Simulation summary

* Ta2Pb (I4/mmm, tetragonal): r²SCAN unit cell dimension a 3.578 Å, cell length c 9.264 Å, mass per unit volume 15.94 g/cm³, average nearest-neighbor distance 2.911 Å